Calculated properties

[RPBE ΔSCF on r2SCAN+rVV10 geometries] bare Mo(110), surface Mo atom (bonded to 10 Mo, and to O of the adsorbate; level with the adsorbate-free surface's top heavy atom) beside intact adsorbed MoO2Cl2, coverage 0.89 per nm² (remark: its lab check passed, but had no case like this; partly dissociated, with a bond stretched by over 18%; at best metastable, as a reacted form is lower): Mo 3d5/2 core-electron binding energy (CEBE) from E_F on a scale anchored to one measured line = 227.90 eV, Mo 3d5/2 binding energy shift relative to the substrate peak = 0.01 eV